Simulation summary

Task: estimate the rev-vdW-DF2 result for an ordered monolayer of the alcohol C10H5F17O (R-OH → RO* + ½ H2, R = 1H,1H,2H,2H-perfluorodecyl) on pristine (111) facet of Ni (2.75 molecules/nm², 1 per cell) (remark: this kind of calculation missed its lab check; such changes were mostly too negative).
Answer: work-function modification Δϕ due to the coating -0.19 eV